Task: estimate the RPBE at r2SCAN's lattice result for the Y–C complex (Y_Hf–C_O) in ferroelectric orthorhombic hafnium(IV) oxide (C1-symmetric defect at the 4-fold O site, q = -1).
Answer: length of the defect's C-O bond 1.606 Å

Q: What does r2SCAN with semicore states give for an O atom (bonded to 3 Ga at 1.87 to 2.06 Å) in amorphous Ga-Zn oxide (Ga:Zn = 5:1) (defect-free, quenched sample 3) (remark: such values missed their lab check; a learned potential made the glass)?
A: The nuclear quadrupole coupling constant C_Q of ¹⁷O is 5.01 MHz.

Task: estimate the r2SCAN+rVV10 result for the reaction Al(CH3)3(g) + NH2* → NH(Al(CH3)2)* + CH4(g) (exchange with a surface group; the two bonds swap partners) at a surface Al atom on AlN (10-10) surface, otherwise clean (with an H-terminated N neighbour, 1.23 nm² supercell).
Answer: net Bader charge of the reacting N atom at the saddle point -1.83 e, net Bader charge of the reacting H atom at the saddle point 0.33 e, net Bader charge of the reacting Al atom at the saddle point 2.43 e and net Bader charge of the reacting C atom at the saddle point -0.54 e

Q: What does r2SCAN+rVV10//rev-vdW-DF2 give for dissociation of adsorbed CH3OH into adsorbed CH3 and OH on Rh(211) with 1.7 cyclopentadienyl (Cp) per nm² already adsorbed (slab cell with a surface area of 1.78 nm²) (remark: the same calculation in rev-vdW-DF2 missed its lab check on clean surfaces' barriers; the layer rearranges into a higher form than its reference, and a lower one may exist; the search may have missed a lower arrangement of the layer; the slab's lower magnetic state isn't used)?
A: The activation barrier relative to the adsorbed reactant is 1.65 eV, the reverse activation barrier from the separately adsorbed products is 2.75 eV and the saddle-point energy with respect to the gaseous reactant is 0.79 eV.

Q: What does LAK on r2SCAN geometries give for an In atom (bonded to 6 O at 2.08 to 2.30 Å) in amorphous indium-zinc oxide (2:1 In:Zn) (pristine, quenched model 3) (remark: such values missed their lab check, which had only other elements; a learned potential made the glass)?
A: The ¹¹⁵In C_Q is -167 MHz.

Task: estimate the LDA result for wurtzite GaN with Mg on 8.33% of the cation sites and Ge on 8.33% of the cation sites (stress-free, one quasi-random Ga40Mg4Ge4N48 cell, uniform polarization reversal through the layered hexagonal structure) (remark: not checked against measurements).
Answer: switching barrier Eb 425.9 meV per formula unit, end-point energy difference of the switching path (final minus initial) at fixed dopant arrangement 1.9 meV per formula unit and spontaneous polarization Ps (half the switched charge along c) 135.7 μC/cm²

Q: What does rev-vdW-DF2 give for the reaction Ir(acac)3(g) + 11 HCOOH(g) → Ir(s) + 2 CO2(g) + 24 CO(g) + 43/2 H2(g) (acac: acetylacetonate) (remark: this method missed its lab check, putting depositions too far uphill)?
A: The reaction energy without zero-point or thermal corrections is 31.08 eV, the Gibbs free energy change at 200 °C for gaseous reactants and products each at 1 bar is 1.85 eV, the Gibbs free energy change at 300 °C for gaseous reactants and products each at 1 bar is -3.05 eV and the Gibbs free energy change at 400 °C for gaseous reactants and products each at 1 bar is -7.99 eV.

Q: What does PBEsol give for the band of the scissor of NH2 bonded to Si (3 modes per cell) at the reacting site before the step N-H* + Hf(NMe2)4 → N-Hf(NMe2)3* + HNMe2 on amorphous Si3N4 with 4.3 NH2 and 4.3 NH per nm² (1.2 nm² cell) (remark: not checked against measurements; one small patch, and a learned potential made the glass; rough, from few k-points)?
A: The integrated IR absorption intensity per cell, summed over both in-plane polarisations is 76 km/mol.

Task: estimate the r2SCAN+rVV10 result for a surface Si atom (bonded to O and 2 C, and to O of the adsorbate; 1.2 Å below the adsorbate-free surface's top heavy atom) beside reacted trifluoroacetylacetone (enol) (turned into C6H8F3O2 (with CH3 from the slab, on Si)) on α-cristobalite SiO2(101) with 2.4 OSiMe3 and 2.4 OH per nm² (coverage 0.61 per nm²) (remark: one of several forms of this termination; other products may be lower).
Answer: r(Si-O) 1.65 Å, distance from Si to its nearest bonded C neighbour 1.84 Å, maximum Si–C bond length 1.85 Å and d(Si–O_ads) 1.66 Å

Task: estimate the r2SCAN result for an In atom (bonded to 6 O; 3.37 Å from the defect) at an O vacancy (charge 0; the missing O was bonded to 2 In and 1 Ga; nearest metals Ga at 1.6 Å, In at 2.0 Å, In at 2.6 Å, In at 3.1 Å and In at 3.4 Å) in amorphous indium-gallium oxide (2:1 In:Ga) (remark: such values missed their lab check, which had only other elements; a learned potential made the glass).
Answer: ¹¹⁵In C_Q -183 MHz and EFG asymmetry parameter η 0.80

Task: estimate the r2SCAN molecular dynamics result for the B primary knock-on atom (PKA) in boron nitride (BN) [F-43m, no. 216] (184-atom simulation box at 0 K, 4 bonded N neighbours, impulse along [-1 1 0.2] at 43° to the direction towards one of them, B atom 2.5 Å forward along the recoil axis and 0.3 Å off it).
Answer: peak displacement of the struck atom (29.7 eV recoil) 3.35 Å, peak displacement of the struck atom (32.6 eV recoil) 3.44 Å, peak displacement of the struck atom (35.7 eV recoil) 3.51 Å, peak displacement of the struck atom (42.8 eV recoil) 3.61 Å, peak displacement of the struck atom (51.4 eV recoil) 3.73 Å and peak displacement of the struck atom (61.6 eV recoil) 3.75 Å

Q: What does r2SCAN+rVV10 give for the band of the bend of CH bonded to two C and N (mixed with the rock of CH3 bonded to C; the lower in wavenumber of 2 such; 2 modes per cell) at the reacting site after the step SiH3(NiPr2) → SiH3* + NiPr2* on bare Ru(0001) (1.0 nm² cell) (remark: the product may have lower forms)?
A: The weight of the assigned motion in the band is 66 %.

Task: estimate the ωB97M-V/SMD//B3LYP-D4 with no outer waters result for the aqueous conversion of [VO(C2H6O7P2)(H2O)3] (distorted octahedral, doublet, ligand bound by 2 phosphoryl O, protonated at alcohol O and phosphoryl O ×2) to [VO(C2H6O7P2)(H2O)2] (octahedral, doublet, ligand bound by 1 alcohol OH and 2 phosphoryl O, protonated at coordinated alcohol O and phosphoryl O ×2) (balanced by liquid water; ligand, in any protonation state: 1-hydroxyethane-1,1-diphosphonate) (remark: not checked against measurements).
Answer: standard free energy change ΔG° at 25 °C -0.9 kJ/mol

Task: estimate the harmonic transition-state theory on r2SCAN+rVV10//rev-vdW-DF2 result for Si2Cl6* → 2 SiCl3* at the Ni/Si-terminated NiSi(111) surface covered beforehand by 2.6 PF3 per square nanometre (slab cell with a surface area of 1.16 nm²) (remark: the same calculation in rev-vdW-DF2 missed its lab check on clean surfaces' barriers; only an estimate, as no saddle converged; may be too fast, as any rise to the separated fragments isn't counted; further bonds break past the saddle).
Answer: log₁₀ of the forward rate constant kf (s⁻¹) at 200 °C -2.5, log₁₀ of the forward rate constant kf (s⁻¹) at 300 °C -0.1, log₁₀ of the forward rate constant kf (s⁻¹) at 400 °C 1.7 and log10 of the reactive uptake coefficient at 300 °C, excluding site blocking by the layer -12.8

Task: estimate the r2SCAN result for C at an interstitial site (C_i) in osmium (Os) [P6_3/mmc, no. 194] (preferred site, C with 6 Os nearest neighbors, CH4 as C source and H2 as by-product) (remark: this method missed its lab check on heats of solution).
Answer: dissolution energy neglecting zero-point vibrations 4.53 eV and solution energy E_sol including zero-point energy 3.98 eV

Task: estimate the r2SCAN with half a core hole result for an O atom (neighbours Zn at 1.92 Å (which has 4 O), Zn at 1.93 Å (4 O), In at 2.08 Å (6 O)) in amorphous indium-zinc oxide (1:2 In:Zn) (quenched, defect-free, sample ID 4, 1 eV broadening applied, energy calibrant: measured ZnO peak) (remark: not checked against measurements; a learned potential made the glass).
Answer: X-ray absorption cross-section σ at O K-edge peak 1 of 3 0.99 Mb, O K-edge XAS intensity at the top of peak 2 of 3 (as a cross section) 0.95 Mb and O K-edge XANES peak cross-section (peak 3 of 3) 0.70 Mb

Q: What does HSE06 on r2SCAN geometries give for an O atom (bonded to 2 Ga and 1 Zn; 3.76 Å from the defect) at interstitial H (charge +1; as a hydroxyl; nearest metals Ga at 2.5 Å, Ga at 2.6 Å, Ga at 2.7 Å, Zn at 2.9 Å and Ga at 2.9 Å) in amorphous Ga-Zn oxide (Ga:Zn = 2:1) (remark: such values missed their lab check; a learned potential made the glass; includes a lasting rearrangement of the glass)?
A: The nuclear quadrupole coupling constant C_Q of ¹⁷O is 5.53 MHz.

Q: What does optB86b-vdW on r2SCAN geometries give for vacancy-assisted Ca migration in molybdenum (Mo) [Im-3m, no. 229] (occupying the Mo lattice site, associated with a missing Mo atom) (remark: the same calculation in r2SCAN missed its lab check on differences between solutes)?
A: The activation energy of diffusion with equilibrium vacancies is 3.86 eV and the Q at fixed vacancy concentration is 0.96 eV.

Task: estimate the collision-limit rate theory on ωB97M-V//ωB97X-D3(BJ) result for the reaction CoCl2 + HN(CH3)2 → Co(N(CH3)2)Cl + HCl in the gas phase (remark: this method missed its lab check on rates; no saddle was found, and the real rate may be far lower; the pair may be trapped as a complex).
Answer: log10 of an upper limit on the rate constant (cm³ molecule⁻¹ s⁻¹) at 100 °C in the high-pressure limit -21.3, log10 of an upper limit on the rate constant (cm³ molecule⁻¹ s⁻¹) at 200 °C in the high-pressure limit -18.7, log10 of an upper limit on the rate constant (cm³ molecule⁻¹ s⁻¹) at 300 °C in the high-pressure limit -16.9 and log10 of an upper limit on the rate constant (cm³ molecule⁻¹ s⁻¹) at 400 °C in the high-pressure limit -15.7

Task: estimate the HSE06 result for the N_O centre near the interface of Al2O3-capped Al0.25Ga0.75N(0001) (Al2O3/Al0.25Ga0.75N interface #2 (N-polar, (000-1)), 2.9 Å on the amorphous Al2O3 side, bonded to 3 Al) (remark: one site in one model; not converged with the cell's size; its depth differs with its charge; this method missed its lab check).
Answer: U_eff = E(q+1) + E(q−1) − 2E(q) at q = +1 -1.46 eV

Task: estimate the HSE06 on r2SCAN+rVV10 geometries result for the polar Pca2₁ phase of Hf0.75Zr0.25O2 with 3.12 cat.% Ge (fully relaxed Hf23Zr8GeO64 supercell, one special quasi-random structure) (remark: not checked against measurements).
Answer: calculated bandgap energy (counting any defect levels) 5.62 eV

Task: estimate the r2SCAN result for an O atom (bonded to 2 In and 2 Zn; 3.25 Å from the defect) at an O vacancy (charge +2; the missing O was bonded to 1 In and 3 Zn; nearest metals Zn at 2.2 Å, Zn at 2.4 Å, Zn at 2.4 Å, In at 2.6 Å and Zn at 3.1 Å) in amorphous indium-zinc oxide (1:3 In:Zn) (remark: not checked against measurements; a learned potential made the glass; without the cell's charged background, about 0.2 eV higher per unit of positive charge; with the core hole its sign may differ).
Answer: O 1s XPS binding energy shift (initial-state approximation) referenced to the mean of all O sites in the defect-free film 0.32 eV and change in the atom's initial-state O 1s binding energy on introducing the defect 0.38 eV

Task: estimate the one-shot HSE06 on r2SCAN+rVV10 orbitals and geometries result for a free-standing α-PbO2-type (Pbcn) GeO2(001) slab with 6 cation layers (indices based on a 4.3 × 5.3 × 4.8 Å unit cell, 2×1 supercell, coverage of 2 HF per 46 Å² on each side) (remark: not checked against measurements; sensitive to the arrangement of H; the k-mesh can miss a band edge).
Answer: VBM depth below the mean vacuum level of the two faces 9.25 eV, electron affinity χ (two-surface average) 5.49 eV and calculated bandgap energy (counting any surface states) 3.77 eV

Q: What does r2SCAN on HSE06 geometries give for the Sc–B complex (Sc_Si–B_Si) in 4H-carborundum (4H polytype, charge -1, spin 1/2, on the hexagonal site of Si and the quasi-cubic site of Si, about Cs symmetry, nucleus: Si with 4 C at 1.87 to 1.90 Å, 1.88 Å from the atom with the most spin, mean of 2 alike) (remark: the isotropic part lacks core polarization)?
A: The ²⁹Si a_iso is 28.3 MHz and the axial spin-dipolar term b of the ²⁹Si A-tensor (A∥ = a_iso + 2b) is 0.41 MHz.

Task: estimate the r2SCAN result for an O2 molecule at an interstitial site in amorphous InGaZnO with an In:Ga:Zn ratio of 3:1:2 (remark: a learned potential made the glass; not checked against measurements, and a related check on crystals missed).
Answer: standard deviation of the effective correlation energy (U) for sites next to voids 0.34 eV

Task: estimate the r2SCAN on HSE06 geometries result for the Ge–C complex (Ge_Al–C_O) in α-aluminum(III) oxide [R-3c, no. 167] (q = +1, S = 1, approximate C1 symmetry).
Answer: integrated spin density summed over all Al sites 0.15 electrons, integrated spin density summed over all C sites 1.43 electrons, integrated spin density summed over all Ge sites 0.00 electrons and integrated spin density summed over all O sites 0.42 electrons

Q: What does CCSD(T)//ωB97X-D3(BJ) give for the gas-phase dissociative ionization e⁻ + WCl2Br3 → WClBr3⁺ + Cl + 2 e⁻ (remark: not checked against measurements; some of this molecule's thresholds have a large triples correction)?
A: The thermodynamic energy threshold E_thr at 0 K is 10.54 eV.

Q: What does rev-vdW-DF2 give for Hf(HCl)(NH2)Cp2Cl adsorbed on Hf/N-terminated HfN(100) (remark: an adsorbate's ring lies on the surface, and has nearly left its metal; some starts fell apart, so it may be short-lived)?
A: The maximum Hf-C bond length within the adsorbate is 2.56 Å, the maximum Hf-H bond length within the adsorbate is 2.12 Å, the carbon–hydrogen bond length in the adsorbate is 1.17 Å, the maximum Hf-Cl bond length within the adsorbate is 3.03 Å, the chlorine–hydrogen bond length in the adsorbate is 1.31 Å and the hafnium–nitrogen bond length in the adsorbate is 2.24 Å.

Q: What does r2SCAN give for Mg on C's site next to interstitial H in C [Fd-3m] (net spin 2 μB at charge +1 and 1 μB at charge 0) (remark: from an extrapolated curve; such barriers missed their lab check, and real ones can be far lower)?
A: The Marcus barrier height for hole trapping at the defect with charge 0 is 0.83 eV.

Q: What does optB86b-vdW on r2SCAN geometries give for interstitial Pd in CoSi2 [Fm-3m] (remark: not checked against measurements; it pushes an atom of Co off its site)?
A: The dissolution energy of Pd, referenced to bulk Pd is 0.05 eV.

Task: estimate the PBEsol result for a single Al adatom on Al(111) with a 3:1 Al:Mn mixed surface layer (remark: not checked against measurements; the adatom is metastable, as it's lower once it enters or rearranges the surface; the adatom is partly embedded, or the surface buckles under it; the added element's arrangement is assumed).
Answer: exchange diffusion barrier with a surface atom 0.100 eV

Q: What does harmonic transition-state theory on optB88-vdW//rev-vdW-DF2 give for CH3OH* dissociating to CH3* + OH* on Mo/Si-terminated tetragonal MoSi2 (110) (remark: the same calculation in rev-vdW-DF2 missed its lab check on barriers)?
A: The log₁₀ of the forward rate constant kf (s⁻¹) at 200 °C is -1.6, the log₁₀ of the forward rate constant kf (s⁻¹) at 300 °C is 1.1, the log₁₀ of the forward rate constant kf (s⁻¹) at 400 °C is 3.0, the log10 of the backward rate constant in site⁻¹ s⁻¹ at 300 °C and unit coverages is -5.1 and the log10 of the reaction probability per incident gas molecule at 300 °C is -7.7.